Simulation summary

Compound, System, Functional, Remark, Atoms-in-molecules (AIM) charge on Al in the ground state [e], "QTAIM charge of Al in the presence of the core hole, including the hole's charge [e]"
amorphous Al2O3 with 7.2 OH per nm², "surface Al atom (bonded to 5 O, and to F of the adsorbate; 2.0 Å below the adsorbate-free surface's top heavy atom) beside intact adsorbed TaF5, coverage 0.90 per nm²", r2SCAN on r2SCAN+rVV10 geometries, "one small patch, and a learned potential made the glass; the surface is metastable, as it has a lower form; a bond of the surface opens", 2.52, 3.00